formula & symmetry & system & functional & remark & P self-force constant along the softest principal axis [eV/Å²] & middle eigenvalue of the on-site force-constant matrix of P [eV/Å²] & on-site force constant of P along the stiffest direction [eV/Å²] \\
\hline
zinc-blende GaAs & F-43m & interstitial P, charge -1 & PBEsol & from a small supercell, whose images affect the defect strongly & 6.1 & 10.3 & 15.7 \\